DFT results

| compound | system | method | remark | bonded Cl–B distance [angstrom] | z coordinate relative to the highest non-hydrogen atom of the slab without adsorbate [angstrom] |
|---|---|---|---|---|---|
| β-Si3N4 (0001) with surface densities of 6.0 nm⁻² for OH and 6.0 nm⁻² for NH | Cl atom (bonded to B; one of 2 alike) of intact adsorbed BCl3, coverage 0.67 per nm² | r2SCAN+rVV10 | the surface is metastable, as it has a lower form; a bond of the surface opens | 1.81 | 2.2 |